With LDA (VWN), we obtain for Bi1 Ca2 N1 Sr1 (space group P4/mmm, no. 123) (remark: doubtful: it includes the strain energy of another functional's geometry) an enthalpy of mixing ΔH_mix from the Pm-3m end members Ca₃NBi and Sr₃NBi of 19.71 meV per atom.